Simulation summary

tantalum [Im-3m], random distribution of Re on the Ta sublattice, 3.0 defects per 100 lattice sites by LDA on PBEsol geometries -> DOS at E_F 1.1 states/(eV atom)